DFT results

Crystal	Space group	Functional	Result
LiSr2Nb3O10	C2	r2SCAN	hole mass (along a) 2.5 m_e; hole mass (along b) 2.5 m_e
Mg2NiGe2	C2/m	r2SCAN	wavelength (dip in reflectance) 610 nm; reflectance (dip in reflectance) 46 %
GaScSi	C2/m	r2SCAN	mean Bader basin volume (Sc) 11.6 Å³; mean Bader basin volume (Ga) 18.5 Å³; mean Bader basin volume (Si) 20.6 Å³
Zn4RhSc5	P4/mmm	r2SCAN	permittivity at 633 nm (ε1) -0.53; permittivity at 633 nm (ε2) 14
Mn5SbP6O24	P1	r²SCAN+U	net spin moment (with spin-orbit coupling) 6.00 μB per formula unit
ScI2	P6_3mc	r²SCAN+rVV10	plasma frequency 2.78 eV; rms Fermi velocity 3.51 ×10⁵ m/s; resistivity times mean free path 24.2 ×10⁻¹⁶ Ω m²; lowest plasma frequency 0.44 eV; highest plasma frequency 3.39 eV; resistivity times mean free path along best axis 16.5 ×10⁻¹⁶ Ω m²
Al2Zn9Sr3	Immm	r2SCAN	elastic constant (C11) 118 GPa; elastic constant (C12) 48.1 GPa; elastic constant (C13) 25.6 GPa; elastic constant (C22) 38.3 GPa; elastic constant (C23) 46.5 GPa; elastic constant (C33) 90.8 GPa
Mg3Pd3In2	Immm	r2SCAN	volume 18.6 Å³ per atom